SrGa2Se2S2 [Cccm] was studied in r2SCAN+rVV10, where its net spin moment equals 0.00 Bohr magnetons per atom.

Within HSE06, Cu₂ZnB₂O₆ [P2₁/c, No. 14] is found to have a Λ_50 at 300 K (phonon BTE, HSE06) of 9.5 nm and a fractional four-phonon scattering rate Γ_4/Γ_tot of heat-carrying phonons at 300 K from the HSE06 Boltzmann transport equation (BTE) of 32.3 %.

Within r2SCAN+rVV10, MoO(PO₄) [P4/n, No. 85] is found to have a ΔH_f of -2.27 eV atom⁻¹.

Within G₀W₀@r2SCAN (with r2SCAN's spin-orbit coupling added), KTaO(P₂O₇) [P2₁/c, No. 14] is found to have a calculated G0W0+SOC direct band gap of 7.57 eV and a lowest direct bandgap relative to the fundamental bandgap (one-shot GW with spin-orbit interaction) of 0.05 eV.

Within HSE06, with r2SCAN's spin-orbit correction, Rb2S [Pnma] is found to have a calculated band gap energy E_g of the photodiode material of 3.12 eV.

Within r2SCAN+rVV10, cubic Cs₂TiI₆ is found to have a mass density of 4.79 g/cc, a ΔE vs. competing phases of -61 meV per atom and an E_coh of 3.02 eV atom⁻¹.

Within HSE06, NaAl₅Ti₂O₁₂ [Pbam, No. 55] is found to have a calculated direct band gap of 4.50 eV.

Within r2SCAN, olivine-type BeAl₂O₄ is found to have a maximum over directions of the r2SCAN lattice thermal conductivity (LTC) at 300 K of 34.45 W m-1 K-1.

TlLaSe₂ [R3̄m, No. 166] was studied in r2SCAN+rVV10, where its BTE-calculated LTC along the a axis at 300 K using r2SCAN equals 1.51 W m-1 K-1, its κ_lat,b (300 K, BTE, r2SCAN) equals 1.51 W m-1 K-1, its lattice thermal conductivity along [001] at 300 K obtained by solving the BTE with r2SCAN force constants equals 1.03 W m-1 K-1, its phonon mean free path at which the normalized cumulative κ_L reaches 0.5 (BTE with r2SCAN, T = 300 K) equals 6.6 nm, its κ_L (avg., isotopically pure, 300 K, r2SCAN-BTE) equals 1.36 W m-1 K-1 and its four-phonon scattering rate of heat-carrying phonons normalized to their total rate at 300 K (Boltzmann equation, r2SCAN functional) equals 19.0 %.

Within phonons alone in r2SCAN, at 300 K, Sr₃Mg₃Hg₈ [Immm, No. 71] is found to have a r2SCAN electron mean free path at 300 K of 4.9 nm.

Within ensemble Monte Carlo (on r2SCAN's valleys corrected by HSE06), LiBeP [P4/nmm, No. 129] is found to have a relative decrease in electron velocity between the peak-velocity field and twice that field of 26 %, an electron peak velocity v_peak of 1.755 10⁷ cm/s, an applied field needed to bring electrons to 90% of their highest drift velocity of 85 kV/cm, a MC-simulated electron mobility μ_n along the applied field of 410 cm²/Vs, a field E_peak of maximum electron drift velocity of 120 kV/cm and an electron ⟨E⟩ at 100 kV/cm of 0.120 eV.

rocksalt YAs [Fm3̄m, No. 225] was studied in r2SCAN, from the Fermi surface, where its direction-averaged plasma frequency equals 1.72 eV.

Na2SiSe3 [Cmc21] was studied in HSE06, where its calculated band gap E_g equals 3.16 eV.

Pd₂SbPo [P6̄m2, No. 187] was studied in r2SCAN+rVV10, where its compression modulus equals 110 GPa.

The (041) surface of BaMg2Cu [Cmcm] was studied in r2SCAN, where its E_surf equals 0.62 J/m2.

cinnabar-type HgO was studied in r2SCAN+D3, where its phonon frequency with the largest IR intensity equals 570 1/cm, its IR intensity of the strongest mode equals 378 km/mol per formula unit, its summed intensity of all IR-active modes per unit volume equals 24.72 km/mol per Å³, its strongest IR peak intensity normalized to the sum of all IR intensities equals 47 % and its frequency of the highest optical mode at q = 0 neglecting LO–TO splitting equals 592 1/cm.